Calculated properties

Within SCAN+rVV10, SbPTe (P4/nmm) is found to have a V/N of 25 Å^3/atom.
Within LDA+U, CsMnF6 (R-3m) (remark: doubtful: the average over energy may be far from the value at the Fermi level itself, and can even change the other way) is found to have a mean density of states in a window of roughly ±0.2 eV centred on E<sub>F</sub> of 0.954 states/eV per atom.
Within SevenNet-0 (machine-learned potential), TiRhCoPb (F-43m) (remark: not the ground state) is found to have a V/N of 16 Å^3/atom.
Within DFT (PBEsol), trigonal Hf<sub>2</sub>VS<sub>2</sub>Se<sub>4</sub> (P-3m1, no. 164) is found to have a net spin moment of 0.1 Bohr magnetons per atom.